Simulation summary

* barium gold antimonide BaAuSb (space group No. 194), neutral Au-on-Sb antisite defect, 24-atom cell, from the pure elements: hybrid DFT (HSE06) (remark: doubtful: it includes the strain energy of another functional's geometry) formation energy E_f 1.3 eV
* intermetallic Nb5Pt4Cu (space group No. 123), neutral Nb-on-Pt antisite defect (site 1 of 2), 40-atom cell, from the pure elements: optB88-vdW (remark: doubtful: it includes the strain energy of another functional's geometry) formation energy E_f 2.3 eV
* Zr2PtNiGe4 (space group Pm), neutral Ni-on-Ge antisite (next to 3 Ge, 2 Ni, 1 Pt and 3 Zr), 32-atom cell, from the pure elements: hybrid DFT (HSE06) (remark: doubtful: it includes the strain energy of another functional's geometry) formation energy E_f 0.7 eV
* ordered Hf0.5Zr0.5SSe (space group No. 10), neutral missing Hf atom (next to 2 S and 4 Se), 24-atom cell, from the pure elements: r2SCAN+D3(BJ) formation energy E_f 7.9 eV
* zirconium niobium carbide Zr2Nb2C3 (space group No. 160), neutral missing C atom (site 3 of 3), 28-atom cell, from the pure elements: vdW-DF3-opt1 (remark: doubtful: it includes the strain energy of another functional's geometry) formation energy E_f 1.9 eV
* As2Te3, neutral As vacancy in a sheet, 35-atom cell, As-rich: DFT (LDA) (remark: doubtful: it includes the strain energy of another functional's geometry) formation energy E_f 1.9 eV
* ordered In0.2Ga0.8P0.8As0.2 (space group No. 160), neutral As-on-Ga antisite defect (site 4 of 4), 30-atom cell, from the pure elements: DFT (PBEsol) formation energy E_f 2.2 eV
* ordered Ge1.5Si1.5N4 (space group No. 174), neutral Si self-interstitial, 28-atom cell, from the pure elements: DFT (r2SCAN) formation energy E_f 3.1 eV